Crystal  Space group  Theory  Remark  Formation energy [eV/atom]
CoAgAl$_2$  P4/mmm  MACE-MPA-0 (machine-learned potential)  -  -0.3
TiNbMo2  Imm2  PBEsol  doubtful: it includes the strain energy of another functional's geometry  -0.1